First-principles data

formula & symmetry & system & theory & remark & result \\
\hline
(110)-oriented Pd4Pt4Fe surface & I4/mmm & 17.4-Å-thick slab & DFT (PBEsol) & - & density of states within about 0.2 eV of the Fermi level 1.095 states/eV per atom; spin polarisation near the Fermi level -5.91 %; largest spin moment on one atom 3.288 μB \\
PdPt3Te8 & C2/m & S_Te (site 1 of 3), site fraction 1/24 & SG4 & - & density of states within about 0.4 eV of the Fermi level 0.414 states/eV per atom \\
Pt8Au & I4/mmm & - & BEEF-vdW & - & density of states within about 0.4 eV of the Fermi level 1.491 states/eV per atom \\
Al12W & Im-3 & Ti_W, site fraction 1/4 & DFT (PBEsol) & - & substitution energy 0.23 eV \\
Zn2AcPN4 & I-42m & neutral He_i, 32-site supercell & N12 & - & computed widest gap near the Fermi level 1.624 eV; computed gap between filled and empty levels 1.624 eV \\
CaIrO3 & P6322 & Cr substituting for Ir, 1 in 6 & r2SCAN meta-GGA & - & substitution energy -4.41 eV \\
(110)-oriented PdSrTe surface & I41md & 14.1-Å-thick slab & HSE06 hybrid DFT & - & ionization potential 4.02 eV \\
Ni2Co3Si10 & I4/mmm & Zn_Si (site 1 of 3), x_Zn = 10% & DFT-LDA & - & density of states within about 0.4 eV of the Fermi level 0.348 states/eV per atom \\
(110)-oriented orthorhombic dicadmium stannate surface & - & 9.7-Å-thick slab & r2SCAN+rVV10 & - & computed smallest direct gap 0.227 eV \\
Bi4Ca4O8I3Br & Cm & - & r2SCAN meta-GGA & - & computed band gap 3.39 eV \\
Pt6Cu5As & Immm & - & r2SCAN+SOC & - & density of states within about 0.4 eV of the Fermi level 0.445 states/eV per atom \\
Al4ZnMgO8 & R3m & neutral V_Zn, 56-site supercell & r2SCAN meta-GGA & - & net spin moment of the cell 2 μB; largest spin moment on one atom 0.237 μB \\
AlHf2N & R-3m & neutral Al_i, 28-site supercell, all Δμ = 0 relative to the elemental phases & DFT (PBEsol) & - & defect formation energy 2.29 eV \\
SnGe2Si5 & Amm2 & Sb substituting for Sn, 25% Sb & DFT-LDA & - & computed gap between filled and empty levels 0.000 eV \\
TaBiBa2O6 & R-3 & W_Ta, site fraction 1/4 & r2SCAN meta-GGA & - & substitution energy 3.79 eV \\
Pt4Ti & Imma & - & HSE06 hybrid DFT & doubtful: it includes the strain energy of another functional's geometry & energy of formation -0.76 eV per atom \\
ScHfCo2 & P4/mmm & (110) surface, 4.4 Å film & HISS & - & density of states within about 0.2 eV of the Fermi level 0.422 states/eV per atom; spin polarisation near the Fermi level -3.46 %; largest spin moment on one atom 1.688 μB \\
(10-11)-oriented Sc4S surface & R-3m & 11.7-Å-thick slab & r2SCAN+rVV10 & - & density of states within about 0.2 eV of the Fermi level 1.064 states/eV per atom \\
Y4PtAl3 & Pmm2 & Cu substituting for Pt, 1 in 4 & r2SCAN meta-GGA & - & density of states within about 0.4 eV of the Fermi level 0.775 states/eV per atom \\
(100)-oriented Sn2AgAu3 surface & Cmcm & 12.0-Å-thick slab & DFT (PBEsol) & - & work function 4.22 eV \\
NiCN2 & Cmcm & - & DFT-LDA & - & largest spin moment on one atom 0.976 μB \\
AlGaCu2Pd2Zr2 & P-4m2 & In_Pd, x_In = 12.5% & HSE06 hybrid DFT & - & density of states within about 0.4 eV of the Fermi level 0.212 states/eV per atom \\
MoTiN & P4/nmm & neutral V_N, 24-site supercell, all Δμ = 0 relative to the elemental phases & LAK & doubtful: it includes the strain energy of another functional's geometry & defect formation energy 2.80 eV \\
Mg3Y2Si2 & P-1 & - & DFT (PBEsol) & - & density of states within about 0.4 eV of the Fermi level 0.481 states/eV per atom \\
K2RbOCl & P4/mbm & - & DFT-LDA & doubtful: it includes the strain energy of another functional's geometry & energy of formation -1.56 eV per atom \\
(001)-oriented Au4Ca3Ge2 surface & C2/m & 15.9-Å-thick slab & SOGGA & - & density of states within about 0.2 eV of the Fermi level 0.492 states/eV per atom \\
Pt7AlGe2 & I4/mmm & (100) surface, 6.0 Å film & DFT-LDA & doubtful: it includes the strain energy of another functional's geometry & surface energy 2.07 J/m² \\
Hg2Fr8AsP3 & Pm & - & HSE06 hybrid DFT & - & mean distance from P to its nearest neighbour 2.400 Å; mean distance from As to its nearest neighbour 2.501 Å \\
Sn4AuPd & P4/mmm & - & r2SCAN+SOC & doubtful: it includes the strain energy of another functional's geometry & energy of formation -0.19 eV per atom \\
Hg3Zn5Te8 & Cm & - & HSE06 hybrid DFT & - & computed widest gap near the Fermi level 1.123 eV; computed gap between filled and empty levels 1.123 eV \\
YSi3 & I4/mmm & Ti_Y (site 2 of 2), x_Ti = 12.5% & DFT (PBEsol) & - & density of states within about 0.4 eV of the Fermi level 0.415 states/eV per atom \\
BiLa4Sb2Te & P-1 & - & PET-OMat-S (machine-learned potential) & - & shear modulus (Hill average) 26.18 GPa; Young's modulus (Hill average) 66.82 GPa; highest zone-centre vibration of the computed cell 133.2 cm⁻¹; Poisson's ratio (Hill average) 0.276; longitudinal speed of sound in a polycrystal 3.561 km/s; transverse speed of sound in a polycrystal 1.980 km/s \\